Calculations on PaRbCl6 [#166] with r2SCAN+rVV10 shifted to the HSE06 gap yield an E_onset (direct absorption, α = 1/μm) of 4.23 eV, a calculated E_onset − Eg of 0.29 eV, an E_onset (direct absorption, α = 10/μm) of 4.72 eV, a direct absorption coefficient at 589 nm of 0.00 per μm and a theoretical maximum power conversion efficiency of a 0.5 μm thick solar cell from direct absorption of 0.0 %. Calculations on the 237Np Mössbauer spectrum of Ba2La3NpN6 [C2/m] with r2SCAN meta-GGA yield a Np isomer shift relative to NpAl2 of -40 mm/s. Calculations on YMg2Au4Al [R-3m] with r2SCAN meta-GGA yield a Vzz(Y) of -0.45 ×10²¹ V/m², an Y quadrupolar asymmetry parameter ηQ of 0.00, a Vzz(Mg) of 0.96 ×10²¹ V/m², a Mg quadrupolar asymmetry parameter ηQ of 0.00, a Mg NQCC (absolute value) of 4.60 MHz and a Mg NQR frequency ν_NQR (highest line) of 1.38 MHz. With r2SCAN meta-GGA, we obtain for ZnSrBa [#107] (remark: metallic, and in good metals electrons carry most of the heat) a K/G of 1.44, a longitudinal wave speed cL of 2.82 km/s, a shear wave velocity of 1.69 km/s, an average sound velocity of 1.87 km/s, a Debye temp. of 162 K and a minimum lattice thermal conductivity κ_min of 0.29 W/mK. With r2SCAN meta-GGA, we obtain for Ta6Th2O19 [#193] a conduction-band effective mass parallel to the ab plane of 2.6 m_0 and a me* along c of 1.7 m_0. With r2SCAN meta-GGA, we obtain for Zn2SrAs2 [#139] a formation energy of -0.74 eV per atom. Calculations on MnLuKS3 [#63] with HSE06 hybrid DFT yield a calculated lowest direct bandgap of 3.30 eV. With r2SCAN+U, we obtain for Re2CrSr4O12 [#166] a magnetic moment at the Cr site of 2.28 Bohr magnetons and a magnetic moment at the Re site of -0.19 Bohr magnetons. With r2SCAN+SOC, we obtain for Rb3HS [#2] a spin-splitting energy ΔE (VB) of 0.00 meV, a valence-band spin-splitting constant of 0.00 eV Å, a spin-splitting energy ΔE (CB) of 0.00 meV and a conduction-band spin-splitting coefficient α of 0.00 eV Å. With r2SCAN meta-GGA, we obtain for SrRh2PdGa4 [R-3m] an average Bader charge of Sr of 1.35 e, an average Bader charge of Rh of -0.88 e, an average Bader charge of Pd of -0.50 e and an average Bader charge of Ga of 0.23 e. With r2SCAN+rVV10, we obtain for PbLiRbO2 [#12] a Bader volume averaged over Rb sites of 25.8 Å³, a Bader volume averaged over Li sites of 2.8 Å³, a Bader volume averaged over Pb sites of 31.8 Å³ and a Bader volume averaged over O sites of 17.5 Å³. Calculations on La8Si3Te4S [R-3m] with r2SCAN+rVV10 yield a calculated E_gap of 0.00 eV. Calculations on ZrCuCsTeS2 [#63] with r2SCAN+rVV10 yield a formation energy of -1.30 eV per atom. With r2SCAN+U+rVV10, we obtain for Na2PbMnBr8 [P2/m] a Mn–Br nearest-neighbor distance of 2.45 Å, a Pb–Br nearest-neighbor distance of 2.82 Å and a Na–Br nearest-neighbor distance of 2.89 Å. Calculations on Sn3Pt4Sr2Si [#115] with r2SCAN meta-GGA yield a reflectance at a wavelength of 450 nm of 47 %, a reflectance at a wavelength of 550 nm of 63 %, a reflectance at a wavelength of 633 nm of 66 % and a reflectance at a wavelength of 650 nm of 66 %. With r2SCAN meta-GGA, we obtain for Fe2HfIn [Pmma] an orbital-resolved DOS at EF for Fe 3d (eV⁻¹ per Fe atom) of 0.52, an orbital-resolved DOS at EF for Hf 5d (eV⁻¹ per Hf atom) of 0.57, an orbital-resolved DOS at EF for In 5s (eV⁻¹ per In atom) of 0.036 and an orbital-resolved DOS at EF for In 5p (eV⁻¹ per In atom) of 0.25. With r2SCAN+rVV10, we obtain for ZnAg2Br2Cl2 [#31] a Bader volume averaged over Ag sites of 22.5 Å³, a Bader volume averaged over Zn sites of 12.9 Å³, a Bader volume averaged over Br sites of 33.3 Å³ and a Bader volume averaged over Cl sites of 28.6 Å³. With HSE06 hybrid DFT, we obtain for Cu3KF6 [#1] a calculated E_gap of 0.00 eV. Calculations on Pb(PF6)Br [P1] with r2SCAN meta-GGA yield an electron density-of-states effective mass of 3.0 m_0, an effective density of states at the conduction band edge at 300 K of 1.3e+20 cm^-3, an energy difference between the first and second conduction bands of 0.91 eV, an effective mass of a hole (m*h) of 2.0 m_0, a density of states effective mass of holes of 5.5 m_0 and an effective DOS Nv (T = 300 K) of 3.3e+20 cm^-3. Calculations on Ag2Sr3As4 [#12] with r2SCAN+rVV10 yield a 11 component of the elastic stiffness tensor in Voigt notation of 78.0 GPa, a 12 component of the elastic stiffness tensor in Voigt notation of 41.3 GPa, a 13 component of the elastic stiffness tensor in Voigt notation of 26.0 GPa, a 22 component of the elastic stiffness tensor in Voigt notation of 128 GPa, a 23 component of the elastic stiffness tensor in Voigt notation of 36.8 GPa and a 33 component of the elastic stiffness tensor in Voigt notation of 83.7 GPa. With r2SCAN shifted to the HSE06 gap, we obtain for Ce2O(CN2)2 [C2/c] a static refractive index n(0) of 1.98, an ion-clamped dielectric constant of 3.93, a RI at 589 nm of 2.02, a zero-frequency electronic birefringence Δn(0) of 0.283, a birefringence at 589 nm of 0.296 and an Abbe number of 38. Calculations on Ca3Cr3P4O16 [#2] with HSE06 hybrid DFT yield a calculated E_gap of 4.54 eV. Calculations on AlNi2Sc3 [#123] with r2SCAN meta-GGA yield a ρλ product along the least favorable axis of 12.5 ×10⁻¹⁶ Ω m². With r2SCAN meta-GGA, we obtain for ZnCo3Mn2 [#65] a ρλ product along the least favorable axis of 13.9 ×10⁻¹⁶ Ω m² and a spin polarization P of the electric current of 59 %.